Simulation summary

[r²SCAN+rVV10] SrTiO3 perovskite (2 Ta_Ti + 1 Sr vacancy per 4 f.u.), lowest-energy configuration found, zero stress, space group C2 (remark: not checked against measurements; its symmetry isn't settled): ECN of Ti = 6, maximum displacement of titanium atoms from their ideal sites = 0.03 Å, mean tantalum–ligand distance = 1.976 Å, shortest bond distance involving tantalum = 1.929 Å, ECN of Ta = 5.9, maximum displacement of tantalum atoms from their ideal sites = 0.07 Å
[r²SCAN+rVV10] Zr-substituted anatase TiO2 (4 Zr on Ti sites per 8 formula units), single stress-free SQS cell, P21 (remark: not checked against measurements): ECN of Ti = 5.8, maximum displacement of titanium atoms from their ideal sites = 0.12 Å, maximum displacement of oxygen atoms from their ideal sites = 0.22 Å
[r²SCAN+rVV10] perovskite-type SrTiO3, pseudomorphic (001) layer on SrVO3, I4cm symmetry (remark: not checked against measurements): ECN of Ti = 5.8, maximum displacement of titanium atoms from their ideal sites = 0.11 Å, maximum displacement of oxygen atoms from their ideal sites = 0.23 Å
[r²SCAN+rVV10] perovskite BaTiO3 with 1 Y for Ti and 1 Ta for Ti in 8 formula units, lowest arrangement found, stress-free, space group Cm (remark: not checked against measurements): ECN of Ti = 4.6, maximum displacement of titanium atoms from their ideal sites = 0.27 Å, mean tantalum–ligand distance = 1.988 Å, shortest bond distance involving tantalum = 1.926 Å, ECN of Ta = 5.9, maximum displacement of tantalum atoms from their ideal sites = 0.09 Å
[r²SCAN+rVV10] rutile TiO2 with 1 Al for Ti and 1 F for O in 8 formula units, lowest arrangement found, (001) film at -2% biaxial strain, space group Cm (remark: not checked against measurements): ECN of Ti = 5.8, maximum displacement of titanium atoms from their ideal sites = 0.19 Å, maximum displacement of oxygen atoms from their ideal sites = 0.07 Å, maximum displacement of fluorine atoms from their ideal sites = 0.09 Å
[r²SCAN+rVV10] tetragonal (P42/nmc) Hf0.5Zr0.5O2 doped with 6.25 at.% Ti (cation basis), -3% biaxial strain relative to the polar phase's (001) plane, lowest-energy orientation for this phase, one Hf15Zr15Ti2O64 SQS cell: effective coordination number (ECN) of Ti = 4.3, mean Ti bond length = 1.877 Å, effective coordination number (ECN) of Hf = 6.3, mean Hf bond length = 2.103 Å, effective coordination number (ECN) of Zr = 6.5, mean Zr bond length = 2.129 Å
[r²SCAN+rVV10] anatase TiO2 with 3 Si for Ti in 8 formula units, one quasi-random cell, stress-free, space group P2 (remark: not checked against measurements): ECN of Ti = 5.9, maximum displacement of titanium atoms from their ideal sites = 0.07 Å, maximum displacement of oxygen atoms from their ideal sites = 0.18 Å
[r²SCAN+rVV10] tetragonal (P42/nmc) ZrO2 with Ti on 6.25% of the cation sites, stress-free, one quasi-random Zr30Ti2O64 cell: effective coordination number (ECN) of Ti = 4.2, mean Ti bond length = 1.890 Å, effective coordination number (ECN) of Zr = 6.6, mean Zr bond length = 2.148 Å, effective coordination number (ECN) of O = 3.1, mean O bond length = 2.127 Å
[r²SCAN+rVV10] Ruddlesden-Popper Sr4Ti3O10, (001) film clamped to the lattice of SrRuO3, space group I4/mmm (remark: not checked against measurements): ECN of Ti = 6, maximum displacement of titanium atoms from their ideal sites = 0.05 Å, maximum displacement of oxygen atoms from their ideal sites = 0.06 Å
[r²SCAN+rVV10] 8-formula-unit perovskite SrTiO3 cell containing 1 Al in place of Ti and 1 H on interstitial sites, lowest-energy configuration found, zero stress, space group P1 (remark: not checked against measurements): ECN of Ti = 5.8, maximum displacement of titanium atoms from their ideal sites = 0.21 Å, mean aluminum–ligand distance = 1.922 Å, shortest bond distance involving aluminum = 1.873 Å, ECN of Al = 6, maximum displacement of aluminum atoms from their ideal sites = 0.04 Å
[r²SCAN+rVV10] rutile-phase TiO2 containing 2 Al in place of Ti and 1 vacant O site per 16 formula units, lowest arrangement found, (110) film strained 50% of the way to the lattice of SnO2, space group Cm (remark: not checked against measurements; the rutile cell can't hold a distortion that may lower it; for one orientation of the dopants): ECN of Ti = 5.2, maximum displacement of titanium atoms from their ideal sites = 0.40 Å, maximum displacement of oxygen atoms from their ideal sites = 0.19 Å
[r²SCAN+rVV10] Ca3Ti2O7 member of the Ruddlesden-Popper homologous series, (001) film at -2% biaxial strain, space group Cmc21 (remark: not checked against measurements): ECN of Ti = 6, maximum displacement of titanium atoms from their ideal sites = 0.07 Å, maximum displacement of oxygen atoms from their ideal sites = 0.45 Å
[r²SCAN+rVV10] perovskite-phase CaTiO3 with 1 nitrogen and 1 fluorine co-substituted for oxygen in every 8 formula units, lowest-energy configuration found, zero stress, space group P1 (remark: not checked against measurements): ECN of Ti = 5.8, maximum displacement of titanium atoms from their ideal sites = 0.18 Å, maximum displacement of oxygen atoms from their ideal sites = 0.49 Å, maximum displacement of nitrogen atoms from their ideal sites = 0.48 Å, maximum displacement of fluorine atoms from their ideal sites = 0.52 Å
[r²SCAN+rVV10] rutile TiO2 supercell (8 formula units) containing 1 interstitial H plus 1 Al substituting for Ti, most stable configuration found, (001)-oriented film, +2% in-plane biaxial strain, P1 symmetry (remark: not checked against measurements): ECN of Ti = 5.6, maximum displacement of titanium atoms from their ideal sites = 0.25 Å, maximum displacement of oxygen atoms from their ideal sites = 0.20 Å, mean hydrogen–ligand distance = 0.977 Å, shortest bond distance involving hydrogen = 0.977 Å, ECN of H = 1
[r²SCAN+rVV10] perovskite-type SrTiO3, stress-free, space group Cc (remark: not checked against measurements; its symmetry isn't settled): ECN of Ti = 5.9, maximum displacement of titanium atoms from their ideal sites = 0.06 Å, maximum displacement of oxygen atoms from their ideal sites = 0.13 Å
[r²SCAN+rVV10] tetragonal (P42/nmc) ZrO2 doped with 6.25 at.% Ti (cation basis), +1% biaxial strain relative to the polar phase's (111) plane, lowest-energy orientation for this phase, one Zr30Ti2O64 SQS cell: effective coordination number (ECN) of Ti = 4.7, mean Ti bond length = 1.922 Å, effective coordination number (ECN) of Zr = 6.4, mean Zr bond length = 2.140 Å, effective coordination number (ECN) of O = 3.1, mean O bond length = 2.123 Å
[r²SCAN+rVV10] rutile-phase TiO2 containing 2 Al in place of Ti and 1 vacant O site per 16 formula units, pseudomorphic (101) film on IrO2, lowest-energy arrangement identified, monoclinic Cm (remark: not checked against measurements; the rutile cell can't hold a distortion that may lower it; functionals give different space groups; for one orientation of the dopants): ECN of Ti = 5.6, maximum displacement of titanium atoms from their ideal sites = 0.39 Å, maximum displacement of oxygen atoms from their ideal sites = 0.19 Å
[r²SCAN+rVV10] Ti-doped monoclinic HfO2 (P21/c) with 3.12% of cation sites substituted, fully relaxed Hf31TiO64 supercell, one special quasi-random structure: effective coordination number (ECN) of Ti = 5.9, mean Ti bond length = 2.018 Å, effective coordination number (ECN) of Hf = 6.7, mean Hf bond length = 2.125 Å, effective coordination number (ECN) of O = 3.4, mean O bond length = 2.122 Å
[PBEsol] rutile-type TiO2 with 4 substitutional Y on the Ti sublattice and 2 vacancies on the O sublattice per 8-formula-unit cell, lowest-energy configuration found, zero stress, space group P1 (remark: not checked against measurements; the rutile cell is probably only metastable): ECN of Ti = 4.6, maximum displacement of titanium atoms from their ideal sites = 0.79 Å, maximum displacement of oxygen atoms from their ideal sites = 1.04 Å
[r²SCAN+rVV10] polar orthorhombic (Pca21) Hf0.5Zr0.5O2 with Gd on 12.5% of the cation sites, Ti on 6.25% of the cation sites and compensating vacancies on 3.12% of the O sites, stress-free, one quasi-random Hf13Zr13Gd4Ti2O62 cell (remark: the polar phase is strongly distorted): effective coordination number (ECN) of Ti = 5.4, mean Ti bond length = 1.957 Å, effective coordination number (ECN) of O = 3.3, mean O bond length = 2.132 Å
[r²SCAN+rVV10] orthorhombic antipolar ZrO2 (space group No. 61, Pbca) containing titanium on 25% of its cation sites, fully relaxed Zr24Ti8O64 supercell, one special quasi-random structure: effective coordination number (ECN) of Ti = 6.4, mean Ti bond length = 2.037 Å, effective coordination number (ECN) of Zr = 6.8, mean Zr bond length = 2.138 Å, effective coordination number (ECN) of O = 3.4, mean O bond length = 2.105 Å
[r²SCAN+rVV10] monoclinic (P21/c) ZrO2 with Ti on 12.5% of the cation sites, stress-free, one quasi-random Zr28Ti4O64 cell: effective coordination number (ECN) of Ti = 5.9, mean Ti bond length = 2.016 Å, effective coordination number (ECN) of Zr = 6.7, mean Zr bond length = 2.137 Å, effective coordination number (ECN) of O = 3.4, mean O bond length = 2.121 Å
[r²SCAN+rVV10] Sr4Ti3O10 member of the Ruddlesden-Popper homologous series, (001) film at 0% biaxial strain, space group Cmce (remark: not checked against measurements; its symmetry isn't settled): ECN of Ti = 6, maximum displacement of titanium atoms from their ideal sites = 0.05 Å, maximum displacement of oxygen atoms from their ideal sites = 0.05 Å
[r²SCAN+rVV10] tetragonal (P42/nmc) ZrO2 doped with 12.5 at.% Ti (cation basis), +2% biaxial strain relative to the polar phase's (001) plane, lowest-energy orientation for this phase, one Zr28Ti4O64 SQS cell (remark: the tetragonal cell is distorted, and is tetragonal only on average): effective coordination number (ECN) of Ti = 4.6, mean Ti bond length = 1.912 Å, effective coordination number (ECN) of Zr = 6.1, mean Zr bond length = 2.132 Å, effective coordination number (ECN) of O = 2.9, mean O bond length = 2.097 Å